At the PBEsol level, NbCoSi in P-62m shows a density ρ of 7.567 g cm⁻³, a ⟨dNN⟩ of 2.383 Å, an a-axis length of 6.160 Å, a unit-cell parameter c of 3.604 Å and a mean bond length between the Si site and its 12 nearest neighbours of 2.650 Å.
According to r2SCAN, Hf6AlGa in P-6m2 has a density ρ of 12.11 g cm⁻³, a ⟨dNN⟩ of 2.995 Å, an a-axis length of 6.105 Å, a unit-cell parameter c of 4.962 Å and a mean bond length between the Hf site and its 14 nearest neighbours of 3.227 Å.
At the r2SCAN level, Ga2AlB2P5 in R3m (R3m ordering, 36% unlike pairs) shows a density ρ of 3.393 g cm⁻³, a ⟨dNN⟩ of 2.133 Å, an a-axis length of 3.602 Å and a unit-cell parameter c of 89.58 Å.
According to r2SCAN, Hf6PdGa2 in P-62m has a density ρ of 12.35 g cm⁻³, a ⟨dNN⟩ of 2.804 Å, an a-axis length of 7.811 Å, a unit-cell parameter c of 3.352 Å and a mean bond length between the Pd site and its 6 nearest neighbours of 2.677 Å.
At the r2SCAN level, Sc4PSeS2 in Imma (Imma ordering, 62% unlike pairs) shows a density ρ of 3.910 g cm⁻³, a ⟨dNN⟩ of 2.621 Å, an a-axis length of 7.494 Å, a b-axis length of 10.65 Å and a unit-cell parameter c of 7.535 Å.
According to r²SCAN+D3(BJ), HBr in P63/mmc has a density ρ of 3.851 g cm⁻³, a ⟨dNN⟩ of 1.940 Å, an a-axis length of 3.359 Å, a unit-cell parameter c of 7.140 Å and a shortest interatomic distance involving H of 1.940 Å. As measured, HBr (cubic, Fm-3m) has a density of 2.78 g/cm³ (100 K).
At the r2SCAN level, Ti2Cr3 in I4/mmm shows a density ρ of 6.298 g cm⁻³, a ⟨dNN⟩ of 2.505 Å, an a-axis length of 2.950 Å, a unit-cell parameter c of 15.25 Å and a mean bond length between the Ti site and its 14 nearest neighbours of 2.772 Å.
At the r2SCAN level, Ca2ZrTaO6 in Fm-3m shows a density ρ of 5.597 g cm⁻³, a ⟨dNN⟩ of 2.168 Å, an a-axis length of 8.103 Å and a mean bond length between the Ca site and its 12 nearest neighbours of 2.865 Å.